Calculated properties

Compound; Space group; Theory; Result
Y3Mg3PtAl2; P-62m; DFT (r2SCAN); DOS at the Fermi level 0.62 per eV per atom
NaAm(CO3)2; Pmc2_1; r2SCAN shifted to the HSE06 gap; "a-axis refractive index at 589 nm 1.81; refractive index along the b axis at 589 nm 1.79; c-axis refractive index at 589 nm 1.64"
LiPuRuRh; F-43m; DFT (r2SCAN); "minimum lithium–rhodium bond distance d_min 2.73 Å; minimum lithium–ruthenium bond distance d_min 2.73 Å; minimum plutonium–ruthenium bond distance d_min 2.73 Å"
BiAuO2; P6_3/mmc; hybrid DFT (HSE06); "calculated minimum direct band gap 2.60 eV; calculated E_gap with SO coupling 0.99 eV; calculated minimum vertical band gap in the presence of SOC 2.22 eV"